Computed values

r2SCAN predicts that La3Ag2N (space group Cmmm) has a density of states at the Fermi level of 0.61 per eV per atom. r2SCAN predicts that SrAl2Sn2 (space group P-3m1) has a density of states at the Fermi level of 0.13 per eV per atom. r2SCAN predicts that MnAl5 (space group Pmma, orthorhombic) has a density of states at the Fermi level of 0.37 per eV per atom. r2SCAN predicts that Sc6RhAg5 (space group Cmmm) has a density of states at the Fermi level of 0.68 per eV per atom. r2SCAN gives CoGa2 (space group I4/mmm, tetragonal) a density of states at the Fermi level of 0.39 per eV per atom. r2SCAN gives Cu3MnS4 (space group Pmn21) a density of states at the Fermi level of 0.42 per eV per atom. r2SCAN predicts that TiMo2Al (space group F-43m, cubic) has a density of states at the Fermi level of 0.96 per eV per atom. r2SCAN predicts that Bi3O2(PO4)2 (space group P-1, triclinic) has a density of states at the Fermi level of 0.25 per eV per atom. r2SCAN gives MnRh (space group Pm-3m) a density of states at the Fermi level of 0.81 per eV per atom. r2SCAN gives Pd9AgZn2 (space group P4/mmm, tetragonal) a density of states at the Fermi level of 0.94 per eV per atom. r2SCAN gives BaCuZn2 (space group R3m, rhombohedral) a density of states at the Fermi level of 0.52 per eV per atom. r2SCAN predicts that Ti3MoC3 (space group Cmcm, orthorhombic) has a density of states at the Fermi level of 0.28 per eV per atom. r2SCAN predicts that Ba2PtAu (space group P21/m) has a density of states at the Fermi level of 0.55 per eV per atom. r2SCAN gives La2Pd5Ge (space group I4mm, tetragonal) a density of states at the Fermi level of 0.14 per eV per atom. r2SCAN gives LaNiIn3 (space group I4mm, tetragonal) a density of states at the Fermi level of 0.49 per eV per atom. r2SCAN predicts that La2Ru2Cu (space group C2/c) has a density of states at the Fermi level of 0.58 per eV per atom.